MnIr5 (space group C2/m, monoclinic) / DFT-r2SCAN / E_f -0.15 eV atom⁻¹
(10-10) MgZn2-type ScTc2 surface / DFT-r2SCAN / workfunction 3.67 eV
Pt5Al3 (space group Pbam, orthorhombic) / DFT-PBEsol / volume 14.4 A^3/atom
Mg3FeO4 (space group C2/m, monoclinic) / spin-polarised G₀W₀@HSE06 / E(lowest unoccupied d) − E_CBM (G₀W₀/HSE06) 0.24 eV